{"formula": "Mn7F18", "sg": "P-1", "xc": "r2SCAN+U", "hole eff. mass (a direction) [m_e]": 1.4}
{"formula": "monoclinic Ga2SeS2", "sg": "#9", "xc": "DFT-r2SCAN", "m_h at 3° to [001] [m_e]": 0.64, "hole eff. mass (3° from bc-plane normal) [m_e]": 2.7, "hole effective mass along [010] [m_e]": 7.7}
{"formula": "monoclinic K2PdH2F8", "sg": "#14", "xc": "DFT-r2SCAN", "hole eff. mass (a direction) [m_e]": 4.2}
{"formula": "monoclinic BiMgO3", "sg": "#14", "xc": "DFT-r2SCAN", "hole effective mass at 3 degrees from the crystallographic a direction [m_e]": 1.6, "hole effective mass along [010] [m_e]": 1.6, "hole effective mass at 3° from the normal to the ab plane [m_e]": 12}
{"formula": "hexagonal SrZnOSe", "sg": "#186", "xc": "DFT-r2SCAN", "ab-plane hole mass [m_e]": 0.72, "hole effective mass along the c axis [m_e]": 2.8}
{"formula": "rhombohedral Sc6SeO12", "sg": "#148", "xc": "DFT-r2SCAN", "ab-plane hole mass [m_e]": 4.9, "hole effective mass along the c axis [m_e]": 6.2}
{"formula": "BaYCuTe3", "sg": "P21/m", "xc": "r2SCAN+rVV10", "hole effective mass along [010] [m_e]": 0.31, "m_h* at 14° from [101] [m_e]": 1.9, "m_h* at 12° from [10−1] [m_e]": 9.6}
{"formula": "AgSn2(PO4)3", "sg": "R-3", "xc": "DFT-r2SCAN", "ab-plane hole mass [m_e]": 26, "hole effective mass along the c axis [m_e]": 30}
{"formula": "C15H12N2OS", "sg": "P-1", "xc": "r2SCAN+rVV10", "hole effective mass at 8 degrees from the crystallographic a direction [m_e]": 2.1, "m_h* at 13° from [1−11] [m_e]": 4.2}
{"formula": "orthorhombic Ca2HgAs2", "sg": "#36", "xc": "r2SCAN+rVV10", "hole eff. mass (a direction) [m_e]": 0.14, "hole effective mass along [010] [m_e]": 0.61, "hole effective mass along the c axis [m_e]": 1.0}
{"formula": "trigonal barium arsenide (Ba3As2)", "sg": "#164", "xc": "r2SCAN+rVV10", "ab-plane hole mass [m_e]": 1.5, "hole effective mass along the c axis [m_e]": 0.21}
{"formula": "triclinic Ce6OsBr10", "sg": "#2", "xc": "r2SCAN+U", "m_h at 8° to [001] [m_e]": 8.9, "m_h* at 17° from [1−10] [m_e]": 20}
{"formula": "triclinic C14H15O22S4Sc3", "sg": "#2", "xc": "r2SCAN+rVV10", "hole eff. mass (a direction) [m_e]": 1.6}
{"formula": "hexagonal BTO", "sg": "#194", "xc": "DFT-r2SCAN", "ab-plane hole mass [m_e]": 2.6, "hole effective mass along the c axis [m_e]": 2.8}
{"formula": "monoclinic AgNiF5", "sg": "#15", "xc": "r2SCAN+U", "hole effective mass along the c axis [m_e]": 1.8, "hole effective mass along [010] [m_e]": 3.0}
{"formula": "monoclinic BaMg3GeN4", "sg": "#8", "xc": "DFT-r2SCAN", "hole effective mass along [010] [m_e]": 0.82, "hole effective mass at 4 degrees from the crystallographic a direction [m_e]": 5.1, "hole effective mass at 4° from the normal to the ab plane [m_e]": 47}